Computed values

Compound & Space group & System & Theory & Result \\
\hline
LaTlO3 & P6_3/mmc, No. 194 & - & HSE06 & Debye temperature Θ_D from the average sound velocity 313.9 K \\
InGaBi2 & P3m1 & - & PBEsol & lowest Γ-point phonon frequency excluding acoustic modes (imaginary reported as negative) 16.27 cm⁻¹ \\
Ti10CdIn & C2/m, No. 12 & - & HSE06 & isotropic aggregate V_P 5.906 km s⁻¹; transverse elastic wave velocity in the polycrystal 3.261 km s⁻¹; Debye temperature Θ_D from the average sound velocity 415.1 K \\
Ga3AlP2Sb2 & P3m1, No. 156 & -2% uniaxial strain along [11-20] & LDA & mean density of states in a window of roughly ±0.2 eV centred on E_F 0.048 states/eV per atom \\
Zr2P2TeSe & Imm2, No. 44 & - & PBEsol & formation energy -1.1 eV/atom \\
Zn2CdAl2Se6 & P1 & - & PBEsol & formation energy -0.7 eV/atom \\
LiBeP & F-43m, No. 216 & - & PBEsol & static dielectric constant 11 \\
InSiTe3 & P-31m & - & HSE03 & computed minimum direct band gap 1.160 eV \\